Calculated properties

Crystal & System & Method & Remark & Isotropic hyperfine coupling constant of ⁶⁷Zn [MHz] & Axial hyperfine parameter b(⁶⁷Zn) (where A∥ = a + 2b) [MHz] \\
\hline
wurtzite ZnO & nickel on the zinc site (Ni$_\text{Zn}$), charge 0, spin 1, about Cs symmetry, nucleus: Zn with 4 O at 1.97 to 1.98 Å, 3.28 Å from the atom with the most spin, mean of 2 alike & PBEsol on HSE06 geometries & rough, as it's sensitive to the k-mesh; the isotropic part lacks core polarization & -10.2 & 0.28 \\